Computed values

formula & symmetry & case & method & remark & result \\
\hline
Al2SbAs & P-4m2 & Nb on Al's site, an ordered alloy & HSE06 hybrid DFT & spin-orbit coupling matters here, and is left out; less sure for a partly filled d or f shell & transition level above valence band (+1/0) 0.29 eV; transition level below conduction band (+1/0) 1.05 eV \\
polar o-phase (Pca21) Hf$_{0.5}$Zr$_{0.5}$O$_2$ (111) layer between two grounded Ir (111) contacts & - & 6 cation planes thick, ordered alloy, fcc Ir strained to fit the film, abrupt single-domain model, polarization counted from cubic fluorite, with 1/2 O removed for each outermost cation at its top interface, polarized away from the top interface, at the interface that the polarization points toward & r2SCAN+rVV10 & not checked against measurements & areal density of contacts from the film's O to the electrode's Ir 6.6 per nm²; shortest length of contacts from the film's O to the electrode's Ir 2.03 Å; mean length of contacts from the film's O to the electrode's Ir 2.09 Å; areal density of contacts from the film's Zr to the electrode's Ir 15.5 per nm²; shortest length of contacts from the film's Zr to the electrode's Ir 2.87 Å; mean length of contacts from the film's Zr to the electrode's Ir 3.31 Å \\
transition state of the gas-phase protolysis Rh(EtCp)(cod) + CH3OH → Rh(CH3O)(cod) + EtCpH & - & singlet path; EtCpH: 1-ethylcyclopentadiene, cod: 1,5-cyclooctadiene & ωB97X-D3(BJ) & - & Rh-C distance (breaking bond) 2.36 Å; Rh-C Mayer bond order (breaking bond) 0.60; H-O distance (breaking bond) 1.39 Å; H-O Mayer bond order (breaking bond) 0.25; Rh-O distance (forming bond) 2.03 Å; Rh-O Mayer bond order (forming bond) 0.40 \\
amorphous indium-gallium oxide (1:5 In:Ga) & - & O atom (bonded to 2 In and 2 Ga; 2.45 Å from the defect) at interstitial H (charge -1; as H on metal; nearest metals In at 1.8 Å, In at 2.0 Å, Ga at 2.8 Å, Ga at 2.8 Å and In at 3.2 Å) & HSE06 on r2SCAN geometries & such values missed their lab check; a learned potential made the glass; usually not the lowest form at this charge; includes a lasting rearrangement of the glass & quadrupole coupling C_Q of ¹⁷O 4.67 MHz \\
breakup of surface-bound Ir(CH$_2$CHCH$_2$)(CO)$_3$ into adsorbed Ir(CO)$_3$ and CH$_2$CHCH$_2$ fragments on the (211) face of iridium already carrying 7.7 NH per square nanometer & - & 1.82 nm² surface supercell & r2SCAN+rVV10//rev-vdW-DF2 & the same calculation in rev-vdW-DF2 missed its lab check on clean surfaces' barriers; the barrier may be far too high, as the path may not begin at the reactant's lowest pose & energy of the transition state relative to the gas-phase reactant -2.75 eV; energy of the transition state less that on the clean surface, both relative to the gas 1.64 eV \\
fluorinated ($\bar{1}$11) surface of monoclinic ZrO$_2$ with 18.0 fluorine atoms per square nanometer & - & recoil ejection of F from the surface, single trajectory, 8.559 eV given to the F on top of the slab (1 F-Zr bond to the surface), directed 25° off the outward normal along a random unobstructed azimuth, 1.33 nm² lateral cell, 0 K & r2SCAN molecular dynamics & - & force pulling the F back (at 6.96 fs) 3.98 eV/Å; force pulling the F back (at 13.69 fs) 3.28 eV/Å; force pulling the F back (at 22.81 fs) 2.18 eV/Å; force pulling the F back (at 34.98 fs) 1.01 eV/Å; force pulling the F back (at 48.66 fs) 0.41 eV/Å \\
an extra Sn atom in amorphous ZrO2 & - & Fermi level at mid-gap & HSE06 on r2SCAN geometries & not checked against measurements; a learned potential made the glass; this method may prefer other sites & most stable charge state 4 e \\
MoF$_5$* dissociation to MoF$_4$* + F* on F/Mo(110) with an initial coverage of 10.7 F atoms/nm² & - & 1.12 nm² surface supercell & rev-vdW-DF2 & the layer has a lower arrangement that the search missed; the layer rearranges into a higher form than its reference, and a lower one may exist & Mo-F distance in the transition state (breaking bond) 2.24 Å; magnitude of the transition state's imaginary frequency (rigid slab) 20 cm-1; net Bader charge on the adsorbate in the transition state -1.35 e; zero-point correction to the forward barrier -0.01 eV \\
Al$_2$O$_3$(1$\bar{1}$02) (α phase, clean surface) & - & etch step (*F)2(*O)(*OH)2AlF → the surface without it + AlF3(g) (AlF3 leaving; once the site has reacted with 3 HF), 1.22 nm² supercell & HSE06-D3(BJ)//r2SCAN+rVV10 & - & calculated gap of the thin slab with its surface states (before the step) 5.81 eV; highest occupied level of the slab (before the step, relative to vacuum) -7.62 eV; lowest unoccupied level of the slab (before the step, relative to vacuum) -1.81 eV \\
monoclinic ZnGaInO$_4$ & P2/m, No. 10 & Li–Hf defect pair (Li$_{\mathrm{Zn}}$–Hf$_{\mathrm{In}}$), Ga and Zn ordered in rows, charge +1, spin 1/2, on the In site with 6 O at a mean 2.19 Å, about C1 symmetry, nucleus: Zn with 4 O at 1.93 to 1.98 Å, 2.52 Å from the atom with the most spin & DD-PBE0 on HSE06 geometries & the isotropic part lacks core polarization & isotropic ⁶⁷Zn hyperfine coupling a -17.4 MHz; axial ⁶⁷Zn hyperfine coupling b (A∥ = a + 2b) 1.92 MHz \\
baddeleyite-type HfO$_2$ & - & La–F defect pair (La$_{\mathrm{Hf}}$–F$_{\mathrm{O}}$), charge +1, spin 1/2, on the O site with 3 Hf at a mean 2.08 Å, about C1 symmetry, nucleus: Hf with 7 O at 2.02 to 2.46 Å, 2.04 Å from the atom with the most spin & DD-PBE0 on HSE06 geometries & - & net spin on the atom (in its Voronoi cell) -0.013 electrons \\
Y–Ge co-doped polar o-phase ZrO$_2$ (Pca2_1) with Y on 12.5% and Ge on 6.25% of cation sites, compensated by vacancies on 3.12% of O sites & - & cell and ions relaxed to zero stress, single Zr$_{26}$Y$_4$Ge$_2$O$_{62}$ SQS cell & HSE06 on r2SCAN+rVV10 geometries & not checked against measurements; the polar phase is strongly distorted & calculated band gap (counting any defect levels) 5.3 eV \\
Mo(110)/m-HfO$_2$(010)/Mo(110) stack with 5.6 extra O atoms per nm² & - & N on O's site (1.7 Å into the monoclinic HfO2(010) from the electrode's outer plane; nearest its centre are N at 0.0 Å, Mo at 1.9 Å and Hf at 2.1 Å) in a stack & PBEsol on r2SCAN geometries & atoms' shifts narrowly missed their lab check; one small model of the interface & initial-state O 1s binding-energy shift caused by the defect (one atom 3.6 Å from the defect's centre) -0.01 eV; initial-state O 1s binding-energy shift caused by the defect (one atom 3.8 Å from the defect's centre) -0.04 eV \\
amorphous indium-gallium oxide (2:1 In:Ga) & - & O atom (bonded to 4 In; 3.28 Å from the defect) at interstitial H (charge -1; as H on metal; nearest metals In at 1.8 Å, In at 2.0 Å, Ga at 2.4 Å, Ga at 3.3 Å and Ga at 3.6 Å) & r2SCAN meta-GGA & not checked against measurements; a learned potential made the glass; usually not the lowest form at this charge; without the cell's charged background, about 0.2 eV higher per unit of positive charge; with the core hole its sign may differ & initial-state O 1s binding-energy shift (relative to its element's mean in the defect-free film) 0.16 eV; initial-state O 1s binding-energy shift (relative to the same atom without the defect) -0.18 eV \\
wet-etch cleavage of the Si-C bond of Si(OH)$_3$-CH$_2$F by OH⁻ in water (cluster stand-in for an as-deposited or plasma-exposed low-k film) & - & associative attack at 1 molar etchant, with 3 more water molecules included explicitly & r2SCAN-D4/SMD//B3LYP-D4 & this method missed its lab check; the change with temperature is unreliable & log10 of the Eyring rate per bond in s⁻¹ (80 °C, 1 mol/L of etchant) -3.0 \\
B on Si's site near the interface of HfO2/SiO2 on Si0.75Ge0.25(001) strained to Si & - & 7.3 Å into the Si0.75Ge0.25 from interface 1, the upper (001) face of Si0.75Ge0.25 against SiO2 & HISS & one site in one model; shallow levels aren't counted & stable charge across the gap of Si0.75Ge0.25 -1 e \\
NH$_3$* on Ru(10$\bar{1}$5) at an acac precoverage of 1.8 nm⁻² & - & 1.69 nm² cell, acac: acetylacetonate & optB88-vdW//rev-vdW-DF2 & the same calculation in rev-vdW-DF2 missed its lab check on clean surfaces; the clean surface's cell may differ in width & change in adsorption energy from the clean surface (positive if weaker) -0.26 eV \\
In$_2$O$_3$ with an amorphous structure & - & In atom (bonded to 5 O; 2.66 Å from the defect) at interstitial H (charge -1; as a hydroxyl; nearest metals In at 2.3 Å, In at 2.6 Å, In at 2.7 Å, In at 2.9 Å and In at 3.0 Å) & r2SCAN meta-GGA & such values missed their lab check, which had only other elements; a learned potential made the glass; metals trap two of the electrons, and in HSE06 such forms are almost never as stable as charge +1; includes a lasting rearrangement of the glass & quadrupole coupling C_Q of ¹¹⁵In -263 MHz; field-gradient asymmetry η 0.34 \\
β-Si$_3$N$_4$(0001) slab with 6.0 NH$_2$ and 6.0 NH surface sites per nm² & - & reaction N-H* + BF3 → N-BF2* + HF (first ligand exchange), 1.50 nm² surface cell & transition-state theory on r2SCAN+rVV10 & this method missed its lab check on barriers; a lower path may exist & log10 of the rate of crossing the barrier in s⁻¹ (from the gas at 1 Torr, per free site, 400 °C) -0.1; log10 of the rate constant of crossing the barrier in s⁻¹ (from the adsorbed state, 100 °C) -7.9; log10 of the rate constant of crossing the barrier in s⁻¹ (from the adsorbed state, 200 °C) -3.5; log10 of the rate constant of crossing the barrier in s⁻¹ (from the adsorbed state, 300 °C) -0.7; log10 of the rate constant of crossing the barrier in s⁻¹ (from the adsorbed state, 400 °C) 1.3 \\
4H-SiC & P63mc & P on Si's site next to Ti on Si's site, 4H polytype, charge +1, on the Si site with 4 C at 1.88 to 1.89 Å, atom: P with 4 C at 1.78 to 1.83 Å, part of the defect & HSE06 ΔSCF on r2SCAN geometries & such values missed their lab check, which had only other elements & core-level P 2p binding-energy shift (relative to P on Si's site at charge +1) -0.06 eV \\
amorphous In-Zn oxide (In:Zn = 1:2) & - & Zn atom (bonded to 5 O; 3.99 Å from the defect) at an O vacancy (charge +2; the missing O was bonded to 3 Zn; nearest metals Zn at 2.1 Å, Zn at 2.2 Å, Zn at 2.8 Å, Zn at 2.8 Å and Zn at 3.2 Å) & HSE06 on r2SCAN geometries & such values missed their lab check; a learned potential made the glass & quadrupole coupling C_Q of ⁶⁷Zn 12.9 MHz \\
a bilayer of ZrSSe (S-Zr-Se from the bottom) on ZrS2 in AbC BcA stacking & - & sites lettered from the bottom, anions in capitals, strained to a common lattice & rev-vdW-DF2 with spin-orbit coupling & not checked against measurements & valence band maximum relative to the vacuum above (at Γ) -5.826 eV; share of the valence band maximum on layer 1 from the bottom 0.00 %; share of the valence band maximum on layer 2 from the bottom 100 %; conduction band minimum relative to the vacuum above (at M) -5.578 eV; share of the conduction band minimum on layer 1 from the bottom 63 %; share of the conduction band minimum on layer 2 from the bottom 37 % \\
initially bare Si(100), with buckled dimers (p(2×2)), after adding 13.5 F per nm² & - & one impact of a neutral 25 eV Ne atom, incident along the normal, aimed at a point 0.1 Å from the highest Si atom, on a line that passes 1.30 Å from F 0.8 Å above the top and 1.50 Å from F 0.6 Å above the top, slab at 0 K & PBEsol molecular dynamics & not checked against measurements; one trajectory, not a mean & greatest depth of the Ne (below the host's highest atom, negative above it) -1.07 Å; greatest recoil energy of any of the slab's atoms 7.94 eV \\
elementary step Ta(CH$_3$)$_2$* → Ta(CH$_2$)(CH$_3$)* + H* on the N-terminated (10$\bar{1}$1) surface of ε-phase TaN & - & - & RPBE//rev-vdW-DF2 & - & activation barrier from the adsorbed reactant 0.59 eV \\
α-cristobalite SiO$_2$(101) with a single-silanol density of 4.9 nm⁻², plus 0.6 HCl/nm² & - & recoil ejection of H2O from the surface, 0 K, 1.63 nm² cell, one trajectory, 0.7042 eV kick of H$_2$O as one unit along the outward surface normal, not covalently bound, O 0.34 Å beneath the topmost atom & r2SCAN molecular dynamics & may be off, as the trajectory didn't conserve energy well & largest displacement in the slab (as the H2O comes clear) 0.23 Å \\
B-Nb2O5 & C2/c & F on O's site, on the 8f site with 2 Nb neighbours at a mean 1.94 Å & DD-RSH-CAM & this method missed its lab check & transition level below conduction band (+1/0) 0.60 eV \\
cubic VN & Fm$\bar{3}$m, No. 225 & under uniaxial tension along [111], all other stress components relaxed & RPBE & not checked against measurements; in r2SCAN the structure is unstable, or nearly so, even before it's strained; another distortion may set in much earlier; earlier instabilities weren't tested & engineering tensile strain at the peak stress 50 % \\
Ni(CH$_2$CHCH$_2$)$_2$ on nickel-terminated δ-Ni$_2$Si(100) (axes b < a < c) with a pre-existing silicon coverage of 13.4 atoms per nm² & - & 1.05 nm² surface supercell & rev-vdW-DF2 & this method missed its lab check on clean surfaces; the surface itself rearranges; the clean surface was searched harder than the layer; it binds differently on the clean surface & change in adsorption energy from the clean surface (positive if weaker) 0.12 eV \\
the aqueous cleavage of the Si-Ge bond of Si(GeH3)(SiH3)(OH)-GeH3 (a cluster model of SiGe) by HF2⁻ & - & 3 further explicit waters, etchant at 1 mol/L, associative path & ωB97M-V/C-PCM//B3LYP-D4 & this method missed its lab check & Gibbs energy of the reactant complex relative to the separated reactants (25 °C) 22.3 kJ/mol; Gibbs energy of the first transition state relative to the separated reactants (Si-F forms and 2 H transfers, 25 °C) 55.4 kJ/mol; Gibbs energy of the first intermediate relative to the separated reactants (adduct, 25 °C) 33.4 kJ/mol; Gibbs energy of the second intermediate relative to the separated reactants (with the bond broken and a new group on the center, 25 °C) 42.0 kJ/mol; Gibbs energy of the product complex relative to the separated reactants (25 °C) -74.8 kJ/mol \\
a bilayer of boron phosphide on WSSe (S-W-Se from the bottom) sliding from AbA Bc to AbA Ca stacking & - & sites lettered from the bottom, anions in capitals, strained to a common lattice & DFT-LDA & not checked against measurements; the LDA lacks long-range dispersion & interlayer binding energy (in AbA Bc stacking) 13.77 meV/Å² \\
GaN & - & In–Cd defect pair (In$_{\mathrm{Ga}}$–Cd$_{\mathrm{Ga}}$), net charge 0, electron spin 1/2, roughly Cs local symmetry & PBEsol on HSE06 geometries & - & net spin on all the Cd atoms 0.04 electrons; net spin on all the Ga atoms 0.00 electrons; net spin on all the In atoms 0.00 electrons; net spin on all the N atoms 0.95 electrons \\
BN & F-43m, No. 216 & zinc substitutional on boron, charge 0, spin 1/2, about C3v symmetry, nucleus: N with 3 B at 1.50 to 1.53 Å and 1 Zn at 1.81 Å, 2.96 Å from the atom with the most spin, mean of 3 alike & PBEsol on HSE06 geometries & - & isotropic ¹⁴N hyperfine coupling a 0.61 MHz; axial ¹⁴N hyperfine coupling b (A∥ = a + 2b) 2.56 MHz; quadrupole coupling eQVzz/h of ¹⁴N -1.69 MHz; net spin on the atom (in its Voronoi cell) 0.042 electrons \\